## amorphous SiO2 with one OH group per six Si atoms (Si36O75H6 model), one HF molecule, saddle-point configuration at one amorphous cell's Si9O9 ring bottleneck, nearest atom 2.17 Å from the center in the gas-free matrix, minimum penetrant–matrix distance H–O 1.73 Å
r2SCAN+rVV10 results
remark: the glass is a bond-switching model
rigid-host harmonic ω_max of the guest: 3720 1/cm
2nd highest harmonic eigenfrequency of the guest with the glass immobilised: 660 1/cm
harmonic vibrational frequency of the guest's 3rd highest mode with the glass atoms frozen: 500 1/cm
harmonic wavenumber ν̃ of the 4th highest guest mode in a rigid glass matrix: 240 1/cm
harmonic wavenumber ν̃ of the 5th highest guest mode in a rigid glass matrix: 90 1/cm

## amorphous InGaZnO4 cooled from the melt at 270 K/ps, O atom (neighbours Ga at 1.82 Å (which has 4 O), Ga at 1.88 Å (4 O), In at 2.28 Å (6 O); 2.59 Å from the defect) at an O vacancy (charge 0; the missing O was bonded to 2 In and 1 Ga; nearest metals In at 1.7 Å, In at 2.1 Å, Ga at 2.4 Å, Ga at 3.1 Å and Ga at 3.4 Å)
r2SCAN ΔSCF results
remark: not checked against measurements; a learned potential made the glass; the structure isn't a minimum in HSE06
O 1s binding energy relative to the average for oxygen in the defect-free film: 0.68 eV

## wurtzite GaN, pair made of substitutional Fe on the Ga site and a N vacancy, charge +1, spin 5/2, about Cs symmetry, nucleus: Ga with 4 N at 1.94 to 1.97 Å, 3.18 Å from the atom with the most spin, mean of 2 alike
HSE06 hybrid DFT results
remark: the isotropic part lacks core polarization
⁶⁹Ga principal hyperfine coupling constant (smallest in magnitude): 6.54 MHz
⁶⁹Ga A-tensor eigenvalue of intermediate magnitude: 7.18 MHz
principal value of A(⁶⁹Ga) with the greatest magnitude: 10.2 MHz

## CH3* + O* → CH2* + OH* on Ru(10-15)
r2SCAN+rVV10//rev-vdW-DF2 results
remark: the same calculation in rev-vdW-DF2 missed its lab check
reaction barrier referenced to the separately adsorbed reactants: 1.52 eV

## gaseous Hf(NMe2)2, name: bis(dimethylamido)hafnium
ωB97M-V without VV10//ωB97X-D3(BJ) results
remark: not checked against measurements
orientationally averaged static electronic polarizability: 22.2 Å^3

## wurtzite Al0.67Sc0.33N with Si on 6.25% of the cation sites and compensating vacancies on 2.08% of the cation sites, stress-free, one quasi-random Al28Sc16Si3N48 cell, single domain
DFT-LDA results
remark: not checked against measurements
elastic stiffness constant C11: 301 GPa
elastic stiffness constant C12: 150 GPa
elastic stiffness constant C13: 130 GPa
elastic stiffness constant C33: 183 GPa
elastic stiffness constant C44: 92 GPa

## tetragonal (P42/nmc) Hf0.5Zr0.5O2 with Bi on 18.8% of the cation sites and compensating vacancies on 4.69% of the O sites, stress-free, one quasi-random Hf13Zr13Bi6O61 cell
r2SCAN+rVV10 results
remark: not checked against measurements; the tetragonal cell is distorted, and is tetragonal only on average
minimum pseudocubic lattice parameter: 5.165 angstrom
intermediate-length cell edge in the pseudocubic setting: 5.172 angstrom
max(apc, bpc, cpc): 5.201 angstrom

## amorphous multicomponent oxide with In, Ga and Zn cations in a mole ratio of 2:2:1, Zn atom (with a share of the trapped electrons; neighbours O at 1.95, 2.12 and 2.29 Å; nearest metal Zn at 2.50 Å; 2.57 Å from the defect) at interstitial H (charge -1; as a hydroxyl; nearest metals Ga at 2.4 Å, Zn at 2.6 Å, Zn at 2.6 Å, In at 2.8 Å and Ga at 2.9 Å)
HSE06 ΔSCF on r2SCAN geometries results
remark: not checked against measurements; a learned potential made the glass; it may ionize in a larger cell; metals trap two of the electrons, and in HSE06 such forms are almost never as stable as charge +1; without the cell's charged background, about 0.2 eV higher per unit of positive charge
Zn 2p binding energy relative to the average for zinc in the defect-free film: -0.28 eV

## aqueous reaction H2O + Si(OH)3(OSi(OH)2(NHSiH3)) → SiH3(NH2) + Si(OH)3(OSi(OH)3), 1 mol dm⁻³ in pure water, undissociated forms, no explicit solvent
DLPNO-CCSD(T)/CBS//B3LYP-D4 plus ωB97M-V/SMD solvation results
remark: checked against only a few measurements
change in Gibbs energy on reaction at 25 °C: -32.6 kJ/mol

## gas-phase reaction Mg(SiH3)Cl → MgCl + SiH3
a collision-limit estimate on CCSD(T)//PBE0-D3(BJ) results
remark: not checked against measurements
upper bound on log10(k∞/s⁻¹) at 200 °C: -9.9
upper bound on log10(k∞/s⁻¹) at 300 °C: -5.2
upper bound on log10(k∞/s⁻¹) at 400 °C: -1.9

## amorphous SiO2 with 4.1 OH per nm², dichlorobis(cyclopentadienyl)hafnium adsorbed on a full inhibitor layer of (dimethylamino)trimethylsilane (bound by SiMe3(NMe2) + H* → SiC3H9* + C2H7N; 2.8 per nm²), less one molecule per cell,, 1.45 nm² cell
r2SCAN+rVV10 results
remark: one patch of a glass that a learned potential made; the slab has a lower form
minimum interatomic distance between H of the adsorbed molecule and O of the substrate surface: 2.35 angstrom
height of the precursor's Hf relative to the undisturbed layer's topmost non-H atom: 1.0 angstrom
total Bader charge of the adsorbed molecule: 0.01 e

## cleavage of the IrCl3–Br bond in gas-phase IrCl3Br
CCSD(T)//ωB97X-D3(BJ) results
remark: not checked against measurements; a ground state's spin is unsure
BDE at 0 K: 1.67 eV

## the reaction SiF2I2* → SiFI2* + F* on Si-terminated C49-TiSi2(021) (axes a < c < b)
harmonic transition-state theory on optB88-vdW//rev-vdW-DF2 results
remark: the same calculation in rev-vdW-DF2 missed its lab check on barriers; the path may rise further; only an estimate, as no saddle converged
log10 k_fwd (s⁻¹) at 200 °C: 6.1
log10 k_fwd (s⁻¹) at 300 °C: 7.2
log10 k_fwd (s⁻¹) at 400 °C: 8.0
log10(k_rev/s⁻¹) at 300 °C, per site at unit coverages: 2.0
log10 γ at 300 °C, γ = reaction probability per gas-surface collision: -5.5

## isolated Rh adatom on one pseudomorphic Rh layer grown on Ir(111)
DFT (PBEsol) results
remark: the same calculation in r2SCAN+rVV10 missed its lab check on metal adatoms; functionals disagree on its spin; the added element's arrangement is assumed
adatom adsorption energy E_ads (gas-phase atom as zero, negative if bound): -4.852 eV

## Rh(CH2CHCH2)(CO)2 adsorbed on Si-terminated MnP-type RhSi(011) (axes b < a < c)
r2SCAN+rVV10//rev-vdW-DF2 results
remark: the same calculation in rev-vdW-DF2 missed its lab check
binding energy to the surface (negative if bound): -3.15 eV
formation energy (reference phases: Rh(s), CH4(g), H2O(g), H2(g)): 5.46 eV

## conversion of cyclo[C(CH2CH3)(SiH2)CHCHCHCH](ads) to EtCp(ads) and SiH2(ads) on δ-Ni2Si(100) terminated by nickel (cell setting b < a < c)
r2SCAN+rVV10//rev-vdW-DF2 results
remark: not checked against measurements
ΔE of reaction with adsorbates at infinite separation: -0.13 eV

## amorphous Ga-Zn-O with Ga:Zn = 1:2, Ga atom (bonded to 4 O; 3.93 Å from the defect) at an O vacancy holding one H (charge +1; as H on metal; the missing O was bonded to 4 Zn; nearest metals Zn at 1.8 Å, Zn at 2.0 Å, Zn at 2.5 Å, Zn at 3.0 Å and Ga at 3.0 Å)
r2SCAN meta-GGA results
remark: such values missed their lab check; a learned potential made the glass
⁷¹Ga quadrupolar coupling constant C_Q: -13.5 MHz
quadrupolar asymmetry parameter ηQ: 0.73

## gas-phase reaction InMe2I → InMeI + Me
a collision-limit estimate on ωB97M(2)//PBE0-D3(BJ) results
remark: not checked against measurements
upper bound on log10(k∞/s⁻¹) at 200 °C: -10.8
upper bound on log10(k∞/s⁻¹) at 300 °C: -5.7
upper bound on log10(k∞/s⁻¹) at 400 °C: -2.1

## amorphous multicomponent oxide with In, Ga and Zn cations in a mole ratio of 4:1:1, Ga atom (neighbours O at 1.87, 1.90 and 2.00 Å; H at 1.58 Å; nearest metal In at 3.05 Å; 1.58 Å from the defect) at an O vacancy holding one H (charge +1; as H on metal; the missing O was bonded to 1 In and 2 Ga; nearest metals Ga at 1.8 Å, In at 2.3 Å, Ga at 2.7 Å, In at 3.6 Å and In at 3.6 Å)
LAK ΔSCF on r2SCAN geometries results
remark: not checked against measurements; a learned potential made the glass; without the cell's charged background, about 0.2 eV higher per unit of positive charge
Ga 2p binding energy relative to the average for gallium in the defect-free film: 0.01 eV

## process CFI2(g) + e⁻ → CI2(g) + F⁺(g) + 2e⁻
r2SCAN-D4//ωB97X-D3(BJ) results
remark: not checked against measurements
0 K thermochemical threshold energy: 21.98 eV

## amorphous In-Al-Zn oxide (In:Al:Zn = 1:1:1)
r2SCAN meta-GGA results
remark: a learned potential made the glass; not checked against measurements
fraction of In with CN = 4: 8 %
fraction of In with CN = 5: 52 %
fraction of In with CN = 6: 39 %

## H interstitial in 1:1:2 (In:Ga:Zn) amorphous In-Ga-Zn oxide, simulation cell of 162 atoms, sample ID 6
r2SCAN meta-GGA results
remark: a learned potential made the glass; the activation energy is too high, to judge by measurements
percolation barrier for migration, referenced to the deepest site, charge +1: 1.33 eV

## solid W(C5H4tBu)2O, molecular solid in C2/c, primitive cell of 2 formula units, assumed to pack like the corresponding molybdenum compound
PBE0-D4//rev-vdW-DF2 results
remark: the same calculation in rev-vdW-DF2 missed its lab check on differences between like compounds
magnitude of the static lattice energy (vibrations neglected): 111.6 kJ/mol
estimated sublimation enthalpy ΔH_sub at 298 K (static ΔE_sub − 2RT): 106.7 kJ/mol
D4 dispersion correction to the static sublimation energy: 112.1 kJ/mol

## the gas-phase reaction CoCp(CO) + cyclo[NHSiH2NHSiH2] → CoH(cyclo[NSiH2NHSiH2])Cp(CO), second reactant: a molecular model of a silazane ring of two Si; surface modeled: silicon nitride
transition-state theory with Eckart tunneling on PW6B95-D3(BJ)//ωB97X-D3(BJ) results
remark: not checked against measurements; a structure keeps a stray imaginary mode; needs a change of spin, so may be far slower
log10 of the high-pressure-limit rate constant (cm³ molecule⁻¹ s⁻¹) for the singlet pathway at 100 °C: -28.0
log10 of the high-pressure-limit rate constant (cm³ molecule⁻¹ s⁻¹) for the singlet pathway at 200 °C: -25.5
log10 of the high-pressure-limit rate constant (cm³ molecule⁻¹ s⁻¹) for the singlet pathway at 300 °C: -23.8
log10 of the high-pressure-limit rate constant (cm³ molecule⁻¹ s⁻¹) for the singlet pathway at 400 °C: -22.6

## 4H-SiC, pair made of substitutional B on the C site and substitutional O on the C site, 4H polytype, charge 0, spin 1/2, on the hexagonal site of C and the quasi-cubic site of C, about Cs symmetry, nucleus: C with 4 Si at 1.87 to 1.89 Å, 4.62 Å from the atom with the most spin
DD-PBE0 on HSE06 geometries results
isotropic ¹³C hyperfine coupling constant: 16.4 MHz
b(¹³C) (where A∥ = a + 2b): 1.73 MHz
∫(ρ↑ − ρ↓) dV over the atom's Voronoi cell: 0.018 electrons

## the gas-phase dissociation CCl2Br2 → CCl2Br + Br
PBE0-D3(BJ)//ωB97X-D3(BJ) results
remark: not checked against measurements
BDE at 0 K: 2.14 eV

## TiO2 termination of the clean tetragonal SrTiO3(001) surface, etch step Cl2(g) → Cl (on 1 O and 1 Ti) + Cl (on 1 Ti) (Cl2 breaking its Cl-Cl bond), surface unit cell of 1.21 nm²
transition-state theory on rev-vdW-DF2//r2SCAN+rVV10 results
remark: not checked against measurements; a lower path may exist
log10 of the reaction rate per free site (s⁻¹) from the gas at 1 Torr and 250 °C: 4.2
log10 of the reaction rate per free site (s⁻¹) from the gas at 1 Torr and 600 °C: 3.3
log10(k/s⁻¹) from the adsorbed state at 25 °C: 7.0
log10(k/s⁻¹) from the adsorbed state at 250 °C: 9.1
log10(k/s⁻¹) from the adsorbed state at 600 °C: 10.3

## a Si dangling bond (backed by two Ge and one O) near the interface of HfO2/SiO2 on Si0.75Ge0.25(001) strained to Si, 0.4 Å into the Si0.75Ge0.25 from interface 4, the lower (001) face of Si0.75Ge0.25 against SiO2, total charge -1, reaction: Si-H + H in a bond of the channel → bare Si + H2
r2SCAN meta-GGA results
remark: one path at one site in one model; the bonds that change differ from those named; an end point may not be fully relaxed; the same calculation in HSE06 missed its lab check
energy of the initial state relative to the neutral dangling bond alone, H2 in the gas and an electron at the conduction edge of Si0.75Ge0.25: -0.90 eV
energy of the transition state relative to the neutral dangling bond alone, H2 in the gas and an electron at the conduction edge of Si0.75Ge0.25: 0.53 eV

## system of two uncharged Ne atoms in free space, lowest potential curve found, separated-atom asymptote set to zero
scalar-relativistic r2SCAN results
remark: this method missed its lab check on noble gases' repulsion below 80 eV
interatomic potential at 0.35 Å: 732.3 eV
interatomic potential at 0.4 Å: 514.5 eV
interatomic potential at 0.45 Å: 368.7 eV
interatomic potential at 0.5 Å: 269.6 eV
interatomic potential at 0.6 Å: 153.4 eV
interatomic potential at 0.7 Å: 95.84 eV

## clean (110) facet of W, reaction [S]* + AlMe3 → Me* + [S]AlMe2* (AlMe3 = trimethylaluminium) at a full inhibitor layer of butanethiol (bound by BuSH → C4H9* + S* + ½ H2; 2.7 per nm²), 1.48 nm² surface unit cell
r2SCAN+rVV10 results
interatomic distance between the reacting aluminum and sulfur atoms at the transition state: 2.40 angstrom
interatomic distance between the reacting aluminum and carbon atoms at the transition state: 2.26 angstrom
interatomic distance between the reacting carbon and tungsten atoms at the transition state: 2.55 angstrom

## TaCl5/anatase-TiO2(101), clean surface, intact molecule, surface coverage 0.86 nm^-2
RPBE-D3//r2SCAN+rVV10 results
remark: not checked against measurements
ΔE_ads (negative means binding): -1.64 eV

## reaction Mo((CH3)3CN)2Cl2* + SiH3* → Mo((CH3)3CN)2Cl* + SiH3Cl* on Mo(110)
optB88-vdW//rev-vdW-DF2 results
remark: this method puts whole depositions too far uphill
ΔE of reaction with adsorbates at infinite separation: 0.91 eV